compound	case	theory	remark	activation energy for molecular desorption from the Arrhenius equation at 250 °C [eV]	log10 of the molecular desorption rate constant in s⁻¹ at 150 °C	log10 of the molecular desorption rate constant in s⁻¹ at 250 °C
bare amorphous HfO₂ substrate	tetrakis(dimethylamido)hafnium adsorbed on a full inhibitor layer of (dimethylamino)trimethylsilane (bound by SiMe3(NMe2) → SiC3H9* + C2H6N*; 0.8 per nm²), 1.19 nm² supercell	transition-state theory on rev-vdW-DF2//r2SCAN+rVV10	not checked against measurements; one patch of a glass that a learned potential made; with estimated vibrations	1.34	9.7	12.8